DFT results

Ba2 O6 Sc1 Sr1 (Fm-3m, cubic) | r2SCAN | density of electronic states g(E) within roughly 0.2 eV on either side of the Fermi level: 1.620 states/eV per atom
Ni4 Re1 (I4/m, tetragonal) | rMS-RPBEl | density of electronic states g(E) within roughly 0.2 eV on either side of the Fermi level: 0.644 states/eV per atom
CaCu (P63/mmc) | PBEsol+SOC (remark: doubtful) | density of electronic states g(E) within roughly 0.2 eV on either side of the Fermi level: 0.531 states/eV per atom
NiNb2Se6 (C2/m) | PBEsol | density of electronic states g(E) within roughly 0.2 eV on either side of the Fermi level: 0.256 states/eV per atom
Ga1 Pt1 Ti4 (I422, tetragonal), (110)-plane biaxial strain: +2.4%, cell clamped out of plane | r2SCAN | density of electronic states g(E) within roughly 0.2 eV on either side of the Fermi level: 1.347 states/eV per atom | strain energy Es: 15.90 meV per atom | average of the two in-plane principal stresses (tension taken as positive): 6.424 GPa
Ge1 Ni1 Y1 (P6_3/mmc, hexagonal), at the lattice parameters of LaNiGe | MGGAC | density of electronic states g(E) within roughly 0.2 eV on either side of the Fermi level: 0.833 states/eV per atom | electron spin polarization in an energy window around EF: -13.98 % | largest single-site spin moment (m_max): 0.081 Bohr magnetons
Al1 Cu2 Ge1 Y1 (I4mm, tetragonal), at 5 gigapascals | r2SCAN | density of electronic states g(E) within roughly 0.2 eV on either side of the Fermi level: 0.295 states/eV per atom
K2 N2 Ti1 (P-3m1, trigonal), ε_biax = +1.2% in the (0001) plane | rev-vdW-DF2 | density of electronic states g(E) within roughly 0.2 eV on either side of the Fermi level: 0.469 states/eV per atom | strain energy Es: 2.947 meV per atom | average of the two in-plane principal stresses (tension taken as positive): 2.046 GPa